Calculated properties

initially bare NiSi(010), in the setting Pnma, whose b is the shortest axis, after adsorbing 3.5 Cl per nm², 1.13 nm² cell by r²SCAN+rVV10 (remark: from a provisional projection; the starting surface has a lower form) -> pre-modification mean ICOHP of intact back-bonds to Ni and Si at surface Si sites that receive 1 added Cl -2.53 eV, ICOHP averaged over the intact back bonds from surface Si carrying 1 added Cl to its Ni and Si neighbors, after modification -2.34 eV